Simulation summary

[ωB97X-D3(BJ)] gaseous SnCl3(NHtBu)⁻, doublet, anion of: (tert-butylamido)trichlorotin: ZPE = 3.845 eV